Computed values

We ran r2SCAN+rVV10 on the reaction Ca-O + H2O → Ca-OH + H-O of one molecule with one Ca-O bond in CaMgSi2O6 in the amorphous state (at one 2.45 Å bond picked for a low transition state and for a low product, with the attacked Ca bonded to 5 O, and the leaving O to 1 Si, 1 Mg and 1 Ca at angles of 98° and 137° to the bond) (remark: this method missed its lab check on reaction energies; a learned potential made the glass; other bonds change too; the search is unsure in glasses with a metal) and found that its reaction energy relative to the gas-phase molecule and the pristine glass (negative = exothermic) is -1.24 eV. When copper in an interstitial position in FeSi-type ruthenium monosilicide is calculated with HSE06 (remark: this charge state isn't settled), the Cu–Si nearest-neighbour bond length for charge -1 is 2.08 Å. We ran HSE06 on r2SCAN+rVV10 geometries on a free-standing (010) film of 6 cation layers cut from polar orthorhombic (Pca21) HfO2 (polar axis c, at -3% biaxial strain, bare) (remark: not checked against measurements; the k-mesh can miss a band edge) and found that its ionisation potential averaged over the two faces is 8.49 eV, its χ (mean of both faces) is 3.21 eV and its calculated bandgap (counting any surface states) is 5.28 eV. When the gas-phase reaction Hf(NMe2)3(NEtMe) → Hf(NHMe)(NMe2)3 + C2H4 is calculated with transition-state theory on r2SCAN-D4//PBE0-D3(BJ) (remark: not checked against measurements), the log10 of the first-order rate coefficient at the high-pressure limit, in s⁻¹, at 200 °C is -16.5, the log10 of the first-order rate coefficient at the high-pressure limit, in s⁻¹, at 300 °C is -11.3 and the log10 of the first-order rate coefficient at the high-pressure limit, in s⁻¹, at 400 °C is -7.6. When a single Ir adatom on Ta(110) under 1.5% of biaxial compression is calculated with r2SCAN+rVV10 (remark: this method missed its lab check on metal adatoms), the atomic adsorption energy with respect to the isolated atom (negative means binding) is -8.454 eV. We ran harmonic transition-state theory on optB88-vdW//rev-vdW-DF2 on the reaction Ti(N(CH3)2)(NH2)(Cp)* → Ti(N(CH3)2)Cp(NH)* + H* on N/Ti-terminated TiN(100) (remark: the same calculation in rev-vdW-DF2 missed its lab check on barriers) and found that its log10 k_f(200 °C) in s⁻¹ is 3.5, its log10 k_f(300 °C) in s⁻¹ is 5.1, its log10 k_f(400 °C) in s⁻¹ is 6.3 and its log10(k_rev/s⁻¹) at 300 °C, per site at unit coverages is 6.1. When carbon-site boron in 4H-silicon carbide (P63mc) (4H polytype, charge -1, on the C site with 4 Si at 1.89 Å, atom: C with 4 Si at 1.86 to 1.90 Å, 3.1 Å from the defect) is calculated with r2SCAN ΔSCF (remark: such values missed their lab check), the C 1s BE shift referenced to the same crystallographic site in the pristine host is -0.51 eV, the C 1s core-level shift with respect to the site-averaged pristine bulk value is -0.48 eV, the initial-state contribution to the C 1s core-level shift relative to the same site in the perfect crystal is -0.49 eV and the ΔE_B(C 1s) due to final-state effects (vs. the same site in the pristine host) is -0.02 eV. We ran HSE06 on SrIr2B2 (strontium iridium boride) (Fddd) (r2SCAN structure, axes a < b < c) and found that its product of bulk resistivity and electron mean free path for current along a, with constant mean free path is 51.9 ×10⁻¹⁶ Ω m², its ρ₀λ product along b (constant mean free path approximation) is 37.9 ×10⁻¹⁶ Ω m², its (ρ₀λ)_c, constant mean free path is 98.3 ×10⁻¹⁶ Ω m² and its resistivity × mean free path (constant MFP, based on direction-averaged conductivity) is 53.7 ×10⁻¹⁶ Ω m². We ran HSE06 (partly with r2SCAN force constants) + T-matrix and Boltzmann transport on indium-site calcium in indium arsenide (charge -1, no free-carrier scattering, 1e20 defects/cm³) (remark: the same calculation in r2SCAN missed its lab check on dopants that give free carriers; the defect's scattering is probably a little low) and found that its mean phonon relaxation rate due to defect scattering at 0.5 THz is 0.32 ns⁻¹, its mean phonon relaxation rate due to defect scattering at 1 THz is 13 ns⁻¹, its mean phonon relaxation rate due to defect scattering at 1.5 THz is 79 ns⁻¹ and its mean phonon relaxation rate due to defect scattering at 2 THz is 32 ns⁻¹. When slip by 1/2[1-10] on (111) in ZnTe (F-43m) (in the shuffle set, with 2×10²⁰ free holes per cm³) is calculated with r²SCAN (remark: not checked against measurements), the unstable SFE with out-of-plane relaxation only is 763 mJ/m², the fraction of the full slip at which the generalized stacking fault energy peaks, relaxed only along the normal is 0.5 and the τ_max (relaxed only along the normal) is 6.02 GPa. When an O atom (bonded to 1 Ga and 2 Zn; 2.83 Å from the defect) at an O vacancy holding two H (charge 0; as two H on metals; the missing O was bonded to 1 In and 3 Zn; nearest metals Zn at 1.9 Å, Zn at 2.1 Å, Zn at 2.3 Å, In at 2.6 Å and Zn at 3.1 Å) in amorphous In-Ga-Zn oxide (In:Ga:Zn = 1:1:4) is calculated with HSE06 on r2SCAN geometries (remark: such values missed their lab check; a learned potential made the glass), the nuclear quadrupole coupling constant C_Q of ¹⁷O is 4.18 MHz. We ran r²SCAN on an O atom (neighbours Zn at 1.96 Å (which has 4 O), In at 2.15 Å (5 O), In at 2.16 Å (6 O), In at 2.25 Å (6 O)) in a-In–Ga–Zn–O with cation ratio In:Ga:Zn = 2:1:2 (defect-free, quenched sample 4) (remark: not checked against measurements; a learned potential made the glass) and found that its O 1s binding energy shift in the initial-state approximation, relative to the O mean in the pristine film is 0.03 eV. We ran harmonic transition-state theory on RPBE//rev-vdW-DF2 on the reaction N2H4* + Cl* → NH2NH* + HCl* on Mo(321) (remark: only an estimate, as no saddle converged) and found that its 200 °C forward rate constant per site at unit coverages, log10(k/s⁻¹) is -4.5, its 300 °C forward rate constant per site at unit coverages, log10(k/s⁻¹) is -1.3, its 400 °C forward rate constant per site at unit coverages, log10(k/s⁻¹) is 0.9 and its log10(k_rev/s⁻¹) at 300 °C, per site at unit coverages is 12.6. When fluorine in an interstitial position in zinc-blende boron nitride (in the lowest form on its migration path) is calculated with GGA-PBEsol (remark: depends on the cell's size; not checked against measurements), the lowest principal value of the elastic dipole tensor for q = +1, E_F = E_VBM (positive = expansive) is 9.4 eV, the intermediate principal value of the elastic dipole tensor (positive = expansive) for charge state +1, Fermi level at the VBM is 12.5 eV and the elastic dipole tensor, max. principal value (q = +1, E_F at VBM, > 0 for expansion) is 53.6 eV. When gaseous Ti(C11H21Si2)(C5H4SiMe3)Cl2 (C11H21Si2 has SMILES C[Si](C)(C)c1cc[c-]([Si](C)(C)C)c1, C5H4SiMe3 has SMILES C[Si](C)(C)c1cc[cH-]c1) (from the crystal with space group P21/c, 4 formula units per primitive cell) is calculated with rev-vdW-DF2, the dipole moment μ is 4.28 D, the mean Ti-Cl bond length is 2.340 Å and the mean Ti-C bond length is 2.409 Å. We ran transition-state theory on rev-vdW-DF2//r2SCAN+rVV10 on the reaction [C5HF6O2]* + HfCp(NMe2)3 → NMe2* + [C5HF6O2]Hf(C5H5)(NMe2)2* (HfCp(NMe2)3 = (cyclopentadienyl)tris(dimethylamido)hafnium) at a full inhibitor layer of hexafluoroacetylacetone (enol) (bound by Hhfac → C5HO2F6* + ½ H2; 2.7 per nm²) on clean Cu(111) (1.48 nm² cell, gas at 10 Pa) (remark: not checked against measurements; from a constrained structure, not a true saddle; with estimated vibrations) and found that its log k (base 10, k in s⁻¹) for the surface reaction from the adsorbed state at 250 °C is -8.3.